r²SCAN gives a dilute Ir solute in Ti2Si [I4/mcm] an Ir solution enthalpy of -1.12 eV, a dissolution energy of iridium at saturation of 1.33 eV and a lattice volume change per dissolved iridium atom of 4.4 Å³.

r²SCAN predicts that a dilute Ir impurity in orthorhombic Nb2B3 [Cmcm, no. 63] has an Ir solution enthalpy of 0.53 eV, a dissolution energy of iridium at saturation of 0.97 eV and a lattice volume change per dissolved iridium atom of -2.4 Å³.

r²SCAN gives a dilute Ir impurity in tetragonal FeCo8 [I4/mmm, no. 139] an Ir solution enthalpy of -0.33 eV, a dissolution energy of iridium at saturation of -0.33 eV and a lattice volume change per dissolved iridium atom of 4.3 Å³.

r²SCAN predicts that a dilute Ir solute in Zr3N2 [R-3c] has an Ir solution enthalpy of 1.28 eV, a dissolution energy of iridium at saturation of 3.26 eV and a lattice volume change per dissolved iridium atom of 20.1 Å³.

r²SCAN predicts that a dilute Ir impurity in tetragonal ordered Hf0.8Zr0.2N [I4/m, no. 87] has an Ir solution enthalpy of 2.62 eV, a dissolution energy of iridium at saturation of 3.05 eV and a lattice volume change per dissolved iridium atom of 5.9 Å³.

r²SCAN predicts that a dilute Ir impurity in trigonal Ti9C2N4 [P-3c1, no. 165] has an Ir solution enthalpy of 1.16 eV, a dissolution energy of iridium at saturation of 2.97 eV and a lattice volume change per dissolved iridium atom of 15.5 Å³.

r²SCAN gives a dilute Ir solute in CoGa2 [P4/mmm] an Ir solution enthalpy of -0.72 eV, a dissolution energy of iridium at saturation of 0.53 eV, a lattice volume change per dissolved iridium atom of 9.2 Å³ and an E_bind(Ir–vac) of 0.12 eV.

r²SCAN gives a dilute Ir impurity in orthorhombic PtSi2 [Pnnm, no. 58] an Ir solution enthalpy of -1.39 eV, a dissolution energy of iridium at saturation of 0.40 eV and a lattice volume change per dissolved iridium atom of -1.3 Å³.